According to r²SCAN+rVV10, ZnCdGe2As4 [P1] (remark: doubtful: it includes the strain energy of another functional's geometry) has a ΔH_f of -0.16 eV atom⁻¹.
According to r²SCAN+rVV10, BaCoGa6 [P4/mmm] has a ΔH_f of -0.32 eV atom⁻¹.
According to SevenNet-l3i5+D3(BJ) (machine-learned potential), Sr2YSbO6 [R-3] has a ΔH_f of -2.79 eV atom⁻¹.
According to MACE-MPA-0 (machine-learned potential), LaTaO4 [P2/c] has a ΔH_f of -3.43 eV atom⁻¹.
According to vdW-DF3-opt1, Pd6AuZn2 [Fmmm] (remark: doubtful: it includes the strain energy of another functional's geometry) has a ΔH_f of -0.30 eV atom⁻¹.
According to SevenNet-0 (machine-learned potential), Re3Ru [Imm2] has a ΔH_f of -0.07 eV atom⁻¹.
According to PET-OMAD-S (machine-learned potential), W6Nb3Mo3Pt4 [Fmm2] has a ΔH_f of -0.08 eV atom⁻¹.
According to PET-OMAD-S (machine-learned potential), RuSnSe [P21/c] has a ΔH_f of -0.31 eV atom⁻¹.
At the DFT-PBEsol level, RuCrO4 [Cmmm] shows a ΔH_f of -1.51 eV atom⁻¹.
According to DFT-r2SCAN, PbGeSi3 [Imm2] has a ΔH_f of 0.22 eV atom⁻¹.
At the optB88-vdW level, In6Al2As7Sb [P3m1] (remark: doubtful: it includes the strain energy of another functional's geometry) shows a ΔH_f of -0.25 eV atom⁻¹.
According to PET-OMat-S (machine-learned potential), CsAg3Se2 [C2/m] has a ΔH_f of -0.44 eV atom⁻¹.
According to DFT-r2SCAN, Mg4Pt2Ga3 [C2/m] has a ΔH_f of -0.57 eV atom⁻¹.
At the DFT-PBEsol level, Sc8TeSe3 [Amm2] shows a ΔH_f of -0.99 eV atom⁻¹.
According to DFT-PBEsol, Sr2Na4Se3S [Cm] has a ΔH_f of -1.45 eV atom⁻¹.
At the DFT-HSE06 level, La6Co2Pd [P-31m] (remark: doubtful: it includes the strain energy of another functional's geometry) shows a ΔH_f of -0.11 eV atom⁻¹.
At the N12 level, V5Re6Si [Cmmm] shows a ΔH_f of -0.34 eV atom⁻¹.
According to DFT-PBEsol, Zr4AuGa [P4/mcc] has a ΔH_f of -0.44 eV atom⁻¹.
According to SevenNet-0 (machine-learned potential), TiSbP3 [Pm] has a ΔH_f of -0.33 eV atom⁻¹.
At the DFT-r2SCAN level, Cs2TcBr4I2 [I4/mmm] shows a ΔH_f of -1.20 eV atom⁻¹.
According to PET-OMat-S (machine-learned potential), La2Pt2SiGe3 [Amm2] has a ΔH_f of -0.95 eV atom⁻¹.
According to r²SCAN+D3(BJ)-ATM, Cu2ZrS3 [C2/m] has a ΔH_f of -1.09 eV atom⁻¹.
According to DFT-PBEsol, YS2 [C2/m] has a ΔH_f of -1.82 eV atom⁻¹.
According to SevenNet-l3i5 (machine-learned potential), V8CrW3 [C2/m] has a ΔH_f of -0.08 eV atom⁻¹.
According to r²SCAN+D3(BJ), Pt3TeSe4S [Cm] has a ΔH_f of -0.44 eV atom⁻¹.
According to PET-OMat-S (machine-learned potential), Cr12Fe2Ru [I4/m] has a ΔH_f of 0.08 eV atom⁻¹.
At the r²SCAN+D3(BJ) level, W4Se5Te3 [P3m1] shows a ΔH_f of -0.39 eV atom⁻¹.
According to PET-OMat-S (machine-learned potential), La2Se3 [R-3c] has a ΔH_f of -1.98 eV atom⁻¹. Experimentally, La2Se3 (I-43d) has a formation enthalpy of -1.935 eV/atom.
At the rVV10 level, WHfTeS3 [Cm] shows a ΔH_f of -0.85 eV atom⁻¹.
According to DFT-r2SCAN, ZrSnSe4 [Imm2] (remark: doubtful: it includes the strain energy of another functional's geometry) has a ΔH_f of -0.94 eV atom⁻¹.
According to MS0, VIrCoAl [F-43m] (remark: doubtful: it includes the strain energy of another functional's geometry) has a ΔH_f of -0.80 eV atom⁻¹.
At the DFT-r2SCAN level, Ti4Nb3Pt2 [P-3m1] shows a ΔH_f of -0.54 eV atom⁻¹.